Computed values

an O vacancy near the interface of SiO2 on 4H-SiC(1-100), 0.4 Å into the amorphous SiO2 from interface 1, at a site bonded to 2 Si | TASK (remark: one site in one model; the same calculation in HSE06 missed its lab check) | U_eff = E(q+1) + E(q−1) − 2E(q) at q = +1 -0.38 eV
amorphous InGaZnO_x (In/Ga/Zn molar ratio 2/3/1), In atom (bonded to 5 O; to 6 O without the defect; 2.51 Å from the defect) at an O vacancy (charge 0; the missing O was bonded to 2 In and 1 Ga; nearest metals Ga at 1.5 Å, In at 1.7 Å, In at 2.5 Å, Ga at 2.8 Å and Zn at 3.1 Å) | r²SCAN (remark: such values missed their lab check, which had only other elements; a learned potential made the glass) | C_Q(¹¹⁵In) 207 MHz | EFG tensor asymmetry 0.69
protolytic ligand exchange Al(CH3CH(CH3)O)(CH3O)(CH3) + CH3OH → Al(CH3CH(CH3)O)(CH3O)2 + CH4 in the gas phase | transition-state theory with Eckart tunneling on r2SCAN-D4//ωB97X-D3(BJ) (remark: the same calculation in ωB97M-V missed its lab check on rates; overstated, as the saddle lies below the reactants) | log₁₀ of the second-order rate constant (cm³ molecule⁻¹ s⁻¹) in the infinite-pressure limit at 100 °C -11.0 | log₁₀ of the second-order rate constant (cm³ molecule⁻¹ s⁻¹) in the infinite-pressure limit at 200 °C -11.8 | log₁₀ of the second-order rate constant (cm³ molecule⁻¹ s⁻¹) in the infinite-pressure limit at 300 °C -12.3 | log₁₀ of the second-order rate constant (cm³ molecule⁻¹ s⁻¹) in the infinite-pressure limit at 400 °C -12.7
hydroxylated (001) surface of monoclinic ZrO2 with 7.5 bridging OH groups per nm², band of the symmetric C-H stretch of CH3 bonded to Si (3 modes per cell) at the reacting site after the step O-H* + SiMe3(NMe2) → O-SiMe3* + HNMe2, 1.1 nm² cell | rev-vdW-DF2 (remark: the product may have lower forms) | average bond length for the stretching mode 1.103 Å
pristine monoclinic HfO2(-111), surface Hf atom (bonded to 6 O, and to N of the adsorbate; 0.9 Å below the adsorbate-free surface's top heavy atom; one of 3 alike) beside the adsorbed product of the step Sn(NMe2)4 → Sn(NMe2)3* + NMe2*, coverage 0.76 per nm² | r2SCAN ΔSCF on r2SCAN+rVV10 geometries (remark: its lab check passed, but had no case like this; its calibration, in a metal, may not carry over; the product may have lower forms; less sure for a transition metal in a compound) | EB(Hf 4f7/2) (adsorbate-free surface E_vac = 0, calibrated to one experimental line) 21.60 eV
the reaction Ru(CO)4* → Ru(CO)3* + CO* on Ru/Si-terminated CsCl-type RuSi(110) precovered with 5.1 Cl per nm², 0.97 nm² cell | r2SCAN+rVV10//rev-vdW-DF2 (remark: the same calculation in rev-vdW-DF2 missed its lab check on clean surfaces' barriers; the barrier may be too high, as the path starts above the reactants' lowest state; the saddle has no imaginary mode on a rigid slab; the layer rearranges into a higher form than its reference, and a lower one may exist; the clean surface's value is doubtful) | transition-state energy relative to that on the clean surface, both referenced to the gas phase 0.72 eV
P42/nmc tetragonal ZrO2 containing 6.25% strontium and 12.5% tantalum on the metal sites, stress-free, one quasi-random Zr26Ta4Sr2O64 cell | LDA (remark: the same calculation in r2SCAN+rVV10 missed its lab check; the tetragonal cell is distorted, and is tetragonal only on average) | ΔE vs. Pca2_1 3.5 meV per formula unit
MgZnO2 in Pmc21, Pt on Mg's site, an ordered alloy | r²SCAN (remark: this charge state isn't settled) | net atomic charge of Pt from Bader analysis, defect charge state +1 1.08 e | net atomic charge of Pt from Bader analysis, defect charge state 0 0.67 e